Computed values

1. BF3 adsorbed on Si(111), with one Cl on each top Si atom, coverage 0.87 per nm², intact: rev-vdW-DF2//r²SCAN+rVV10 (remark: not checked against measurements) binding energy to the surface (negative if bound) -0.14 eV